DFT results

Crystal  Space group  System  Theory  Remark  Result
Pt2ZrIn (110) surface  Fm-3m, No. 225  Pt2ZrIn-terminated, with Pt2ZrIn beneath  r²SCAN  -  outward displacement of the outermost Pt atoms relative to the slab centre -0.18 Å; outward displacement of the outermost Zr atoms relative to the slab centre -0.10 Å; outward displacement of the outermost In atoms relative to the slab centre 0.18 Å
BiRhSe  P2_13, No. 198  substitutional Br impurity at the Se site (BrSe), growth conditions giving the lowest defect formation energy  r2SCAN with HSE06 band edges  further charges may be stable  defect formation energy ΔHD,q (q = +1, EF = EV) 0.25 eV; defect formation energy ΔHD,q (q = 0, EF = EV) 0.93 eV
LiNb3O8  P21/c  (001) surface, ending in O over O  r²SCAN  -  E_surf 0.74 J m-2
post-perovskite Fe2O3  Cmcm  (011) surface, ending in O over O and O  r2SCAN+U  -  outward displacement of the outermost O atoms relative to the slab centre -0.23 Å
La2RhN3 (011) surface  Immm, No. 71  terminated by a half layer of N, with Rh beneath and, on the other side, terminated by a half layer of N, with La beneath  r²SCAN  -  surface energy γ̄ (mean of top and bottom surfaces) 1.43 J m-2; mean surface stress (fxx + fyy)/2 (tension positive) 0.3 N/m
Sn(S1−xOx)2 (x = 0.2565)  P-3m1, No. 164  random alloy  HSE  -  calculated Eg^SOC 2.69 eV
Sr4ZnIn3 (110) surface  P4/mmm, No. 123  Sr4ZnIn3-terminated, with Sr4ZnIn3 beneath  r²SCAN  -  scalar surface stress ½ Tr f (positive if tensile) 0.3 N/m
Sb2S3 (antimony trisulfide)  C2/m, No. 12  substitutional P impurity at the S site (PS), crystallographic site 4i, (x, y, z) = (0.29, 0, 0.37)  r2SCAN+rVV10 with HSE06 band edges  further charges may be stable  (+/−) thermodynamic transition level above the valence band edge 0.42 eV; (+/−) thermodynamic transition level below the conduction band edge 1.19 eV
NiRhP  P4/nmm  dilute Si solute  r²SCAN  it replaces P  ΔH_sol at saturation -0.10 eV; change in volume on solute incorporation 0.7 Å³ per solute atom
HgZn2Se3  Cc, No. 9  interstitial H (H_i), growth conditions giving the lowest defect formation energy  r2SCAN+rVV10 with HSE06 band edges  -  defect formation energy ΔHD,q (q = +1, EF = EV) 0.63 eV; defect formation energy ΔHD,q (q = 0, EF = EV) 2.06 eV; defect formation energy ΔHD,q (q = -1, EF = EV) 3.75 eV
ordered Mg0.5Zn0.5Se  Cm, No. 8  missing Mg atom (VMg), Wyck. 2a, frac. coords. 0 0 0  r2SCAN+rVV10 with HSE06 band edges  -  unpaired-spin count for q = +2 0.00; unpaired-spin count for q = -1 1; unpaired-spin count for q = -2 0.00
Ba3ZrS5 (112) surface  I4/mcm, No. 140  terminated by a half layer of Ba4S2, with 2 S beneath, from the bulk band edges  r2SCAN+rVV10  -  electron affinity 1.79 eV
Rb2Li14Pb3O14  Immm, No. 71  substitutional Cr impurity at the Li site (CrLi), 8l site at (0, 0.35, 0.27)  HSE  further charges may be stable  (0/2−) thermodynamic transition level above the valence band edge 3.27 eV; (0/2−) thermodynamic transition level below the conduction band edge 0.16 eV
zircon-type hafnium silicate  -  vacancy–N defect pair (VO–NO)  HSE  -  binding energy of the complex (positive = bound) for (N_O–v_O)³⁺ from N_O⁺ + v_O²⁺ 0.01 eV; binding energy of the complex (positive = bound) for (N_O–v_O)²⁺ from N_O⁰ + v_O²⁺ 0.47 eV; binding energy of the complex (positive = bound) for (N_O–v_O)⁺ from N_O⁻ + v_O²⁺ 1.16 eV; binding energy of the complex (positive = bound) for (N_O–v_O)⁻ from N_O⁻ + v_O⁰ 0.31 eV; binding energy of the complex (positive = bound) for (N_O–v_O)³⁻ from N_O⁻ + v_O²⁻ -0.46 eV
ordered Cd0.5Zn0.5SiP2  I-4, No. 82  substitutional Nd impurity at the Cd site (NdCd)  r2SCAN with HSE06 band edges  4f levels left out  (+/0) thermodynamic transition level above the valence band edge 1.85 eV; (+/0) thermodynamic transition level below the conduction band edge 0.28 eV; (0/−) thermodynamic transition level above the valence band edge 2.12 eV; (0/−) thermodynamic transition level below the conduction band edge 0.01 eV
ordered CdGe0.5Si0.5P2  I-4, No. 82  antisite Ge on the Cd sublattice (GeCd), Wyck. 2a, frac. coords. 0 0 0  r2SCAN with HSE06 band edges  -  ZPL (h⁺ capture at q = 0) 1.14 eV; E_rel (h⁺ capture at q = 0) 0.30 eV; mean phonon energy Eph for capture of a hole by the 0 charge state 29 meV; lower-bound Huang-Rhys factor for capture of a hole by the defect with charge 0 10.3; classical barrier height Eb for nonradiative h⁺ capture at q = 0 0.58 eV; luminescence peak if a centre of charge 0 captures a hole radiatively 0.84 eV
blossite (copper pyrovanadate)  -  -  r²SCAN  -  minimum vanadium–oxygen bond distance d_min 1.66 Å; minimum copper–oxygen bond distance d_min 1.90 Å
AlWO4 (100) surface  Cmmm, No. 65  O-terminated, with AlWO2 beneath, from the bulk band edges  HSE  -  ionization potential 7.38 eV
Na2Cu2ZrS4  C2/m, No. 12  missing Cu atom (VCu), growth conditions giving the lowest defect formation energy  r2SCAN with HSE06 band edges  further charges may be stable  defect formation energy ΔHD,q (q = -1, EF = EV) 0.93 eV
Al2SeO6  Pnnm  (100) surface, ending in 2 O over O, from the bulk band edges  HSE  -  ionization potential 9.38 eV
TiSn7O16  Immm  O migration by the vacancy mechanism, charge: -2, path: the easiest  r2SCAN on a learned potential's paths  -  diffusion energy barrier 1.28 eV
ZrSiO4  I41/amd  interstitial Si, in the growth that favours it most  r2SCAN with HSE06 band edges  -  ΔHf (EF = E_VBM + Eg/2) 3.10 eV
Y2Fe2O7  Fd-3m, No. 227  -  r2SCAN+U  -  magnetic moment per atom 0.73 μ_B/atom
monoclinic zirconia  -  Si–Ga defect pair (SiZr–GaZr)  PBE0  the host may rearrange around Ga_Zr–Si_Zr(+1)  (+/0) thermodynamic transition level above the valence band edge 1.01 eV
WO3 (tungsten trioxide)  P2_1/c, No. 14  O interstitial (O_i)  r2SCAN with HSE06 band edges  -  (2+/+) thermodynamic transition level above the valence band edge 1.45 eV; (2+/+) thermodynamic transition level below the conduction band edge 1.63 eV; (+/0) thermodynamic transition level above the valence band edge 1.51 eV; (+/0) thermodynamic transition level below the conduction band edge 1.58 eV; (0/2−) thermodynamic transition level above the valence band edge 2.57 eV; (0/2−) thermodynamic transition level below the conduction band edge 0.52 eV
C40 chromium disilicide (10-10) surface  P6_222, No. 180  Cr-terminated, with 2 Si beneath, from the bulk band edges  HSE  -  electron affinity 2.61 eV
ZnVSF5  P-1  (100) surface, ending in half a plane of F over S and, on the other side, ending in half a plane of F over F and F  r²SCAN  -  surface energy γ̄ (mean of top and bottom surfaces) 0.30 J m-2; mean surface stress (fxx + fyy)/2 (tension positive) 0.1 N/m
Cu2MgSiSe2S2  Fmm2  N on Se's site  r2SCAN with HSE06 band edges  further charges may be stable  (0/−) thermodynamic transition level above the valence band edge 0.66 eV; (0/−) thermodynamic transition level below the conduction band edge 1.75 eV
LaCuNb2O7Br (001) surface  P4/mmm, No. 123  terminated by a half layer of CuBr, with O beneath, from the bulk band edges  HSE  -  electron affinity 5.96 eV
Nb10Si7 (0001) surface  P-31m, No. 162  Nb2Si-terminated, with 3 Si beneath and, on the other side, terminated by 3 Si, with 3 Nb beneath  r²SCAN  -  surface energy γ̄ (mean of top and bottom surfaces) 2.23 J m-2; mean surface stress (fxx + fyy)/2 (tension positive) 3.2 N/m
CuAg5 (001) surface  P4/mmm, No. 123  Ag-terminated, with Ag and Cu beneath  r²SCAN  -  electron work function 4.29 eV
red zinc diphosphide  -  self-trapped hole  r²SCAN  no self-trapped carrier was found  polaron self-trapping energy 0.00 eV